[LAK ΔSCF on r2SCAN geometries] amorphous InGaZnO4 of low density (5.24 g/cm³), In atom (with a share of the trapped electrons; neighbours O at 2.13, 2.15 and 2.17 Å; nearest metal Zn at 2.71 Å; 2.02 Å from the defect) at an O vacancy holding one H (charge -1; as H on metal; the missing O was bonded to 2 In, 1 Ga and 1 Zn; nearest metals Zn at 1.8 Å, Ga at 1.9 Å, In at 2.0 Å, In at 2.6 Å and In at 3.8 Å) (remark: not checked against measurements; a learned potential made the glass; it may ionize in a larger cell; metals trap two of the electrons, and in HSE06 such forms are almost never as stable as charge +1; without the cell's charged background, about 0.2 eV higher per unit of positive charge): In 3d binding energy relative to the average for indium in the defect-free film = -0.75 eV
[r2SCAN+rVV10//rev-vdW-DF2] SiHBr adsorbed on the (131) surface of C54-phase TiSi₂ with mixed Si/Ti termination (lattice parameters a < b < c) (remark: the same calculation in rev-vdW-DF2 missed its lab check; some starts fell apart, so it may be short-lived): ΔE_form with SiH₄, HBr and H₂ gases as the energy reference = -2.64 eV
[PBE0-D3(BJ)//ωB97X-D3(BJ)] gas-phase electron-impact dissociative ionization e + CoI(CO)₂ → CoI(CO)⁺ + CO + 2e (remark: not checked against measurements; a ground state's spin is unsure): thermochemical onset at 0 K = 9.49 eV
[ωB97X-D3(BJ)] gaseous Ir(EtCp)(CO)⁺, doublet, cation of: carbonyl(ethylcyclopentadienyl)iridium: shortest distance from the central iridium atom to a ligand carbon atom = 1.921 Å, longest Ir–C distance from the central atom to a ligand = 2.248 Å, C-Ir-EtCp angle = 133 degrees
[GGA-PBEsol] Hf₀.₅Zr₀.₅O₂, tetragonal, S.G. P42/nmc, 6.25% of cation sites occupied by Ce, lattice-matched to the polar phase's (001) plane under 0% biaxial strain, own minimum-energy orientation, cation disorder from a single Hf₁₅Zr₁₅Ce₂O₆₄ SQS (remark: the same calculation in r2SCAN+rVV10 missed its lab check): total energy relative to the ferroelectric orthorhombic (Pca2_1) film = 43.7 meV per formula unit
[HSE] ZB gallium monoarsenide, hydrogen interstitial complexed with a gallium vacancy, charge -1, spin 1/2, about Cs symmetry, nucleus: Ga with 4 As at 2.43 to 2.48 Å, 2.43 Å from the atom with the most spin, mean of 2 alike (remark: probably depends on the cell's size): net unpaired spin inside the atomic Voronoi polyhedron = 0.007 electrons, local s-channel spin population (PAW-sphere projection) = -0.002 electrons, p-orbital spin population in the atom's PAW sphere = 0.001 electrons, d-projected spin magnetization within the atom's PAW sphere = 0.004 electrons
[optB88-vdW//r2SCAN+rVV10] OH-terminated amorphous TiO₂ (4.1 OH nm⁻²), reaction O-[C3H9Si]* + Ti(NMe2)4 → O-Ti(NMe2)3* + [C3H9Si]NMe2 (Ti(NMe2)4 = tetrakis(dimethylamido)titanium) at a full inhibitor layer of (dimethylamino)trimethylsilane (bound by SiMe3(NMe2) + H* → SiC3H9* + C2H7N; 3.4 per nm²), slab cell with a surface area of 1.46 nm² (remark: not checked against measurements; one patch of a glass that a learned potential made; the separated products may be too high): ΔE_rxn (separated reactants → separated products) = -0.50 eV
[LAK on r2SCAN geometries] amorphous indium gallium oxide with an atomic In:Ga ratio of 2:1, Ga atom (bonded to 5 O at 1.90 to 2.04 Å), pristine, quenched model 2 (remark: such values missed their lab check; a learned potential made the glass): gallium-71 quadrupolar coupling C_Q = 19.3 MHz
[PBEsol on HSE06 geometries] monoclinic HfO2 (space group P21/c), interstitial Li, charge 0, spin 1/2, about C1 symmetry, nucleus: Hf with 7 O at 2.05 to 2.26 Å and 1 Li at 2.43 Å, with the most spin (remark: hardly checked against measurements for such a metal; this charge is never the stable one; the orbital term is left out, and may be large; the isotropic part lacks core polarization): A_iso(¹⁷⁷Hf) = 4.19 MHz, dipolar ¹⁷⁷Hf hyperfine coupling constant T (A∥ = a_iso + 2T) = 7.03 MHz
[r²SCAN] bcc Mo bicrystal with W at its Σ3 (110) twist boundary, one impurity atom per 0.84 nm² (remark: only its sign was checked against measurements): free-surface minus interface segregation energy per solute atom (Rice-Wang, negative = embrittling), with the most stable site on either fracture surface = 0.00 eV, change in work of separation per unit area (solute at its most stable site on either fracture surface) = 0.00 J/m2
[B3LYP-D4/C-PCM] the first transition state in the aqueous cleavage of the Ge-O bond of Ge(OH)2F-OSiH3 (a cluster model of SiGe's oxide) by F⁻, 3 further explicit waters, etchant at 1 mol/L, associative path; at this point: Ge-F forms: Ge(central)–O(leaving) bond length = 1.759 Å, unsigned wavenumber of the imaginary mode = 86 1/cm, length of the forming Ge–F bond = 2.743 Å, angle between the forming bond and the leaving-group bond = 82 degrees
[r2SCAN+rVV10] pristine Ru(0001), reaction Ru(dmbd)(CO)3 → C9H9O3Ru* + H* (by C-H scission; Ru(dmbd)(CO)3 = tricarbonyl(2,3-dimethylbutadiene)ruthenium) at a full inhibitor layer of acetylacetone (enol) (bound by Hacac → C5H7O2* + ½ H2; 2.5 per nm²), slab cell with a surface area of 1.57 nm² (remark: not checked against measurements; an unconfirmed saddle; its electronic state is in doubt): ΔE‡ relative to the separated reactants = 1.01 eV, activation energy from the adsorbed state = 1.80 eV, inhibitor-induced shift in transition-state energy (inhibited minus uninhibited surface, each at its best site) = 4.87 eV